[PBEsol] orthorhombic ordered Ti0.5Hf0.5 [Pmm2], under uniaxial strain of +2% in the [100] direction: V/N = 19 Å3/atom